Calculated properties

Calculations on the (100) surface of BaAg3Sn in I4mm (7.4 Å film) with mTASK yield a density of states within about 0.2 eV of the Fermi level of 0.481 states/eV per atom.

Calculations on CLa6O5(010) surface in #12 (10.9 Å thick film) with r2SCAN+D3(BJ)-ATM yield a density of states within about 0.2 eV of the Fermi level of 0.601 states/eV per atom.

With DFT-PBEsol, we obtain for a (110) film of YSc2Ni3 (about 9 Å thick, with Hf for the outermost Sc) a density of states within about 0.2 eV of the Fermi level of 0.790 states/eV per atom.

With DFT-r2SCAN, we obtain for C3Mo2Sc2(001) surface in #12 (10.3 Å thick film) a density of states within about 0.2 eV of the Fermi level of 0.570 states/eV per atom.